First-principles data

[PBEsol on HSE06 geometries] monoclinic HfO2 (P21/c), C on O's site next to Mg on Hf's site, charge -1, spin 1/2, on the O site with 3 Hf at a mean 2.08 Å, about C1 symmetry, nucleus: O with 4 Hf at 2.15 to 2.22 Å, 2.65 Å from the atom with the most spin (remark: this charge is never the stable one): isotropic ¹⁷O hyperfine coupling a = -13.7 MHz, axial ¹⁷O hyperfine coupling b (A∥ = a + 2b) = -5.44 MHz, net spin on the atom (in its Voronoi cell) = 0.036 electrons
[r2SCAN on HSE06 geometries] α-aluminum oxide, Cuᵢ-Ga_Al pair, charge +3, spin 1, about C1 symmetry, nucleus: O with 1 Cu at 1.90 Å, 3 Al at 1.90 to 2.11 Å and 1 Ga at 2.20 Å, 1.9 Å from the atom with the most spin (remark: in a test radical the isotropic part was over 25% off the all-electron value): isotropic ¹⁷O hyperfine coupling a = -21.6 MHz, axial ¹⁷O hyperfine coupling b (A∥ = a + 2b) = -15.5 MHz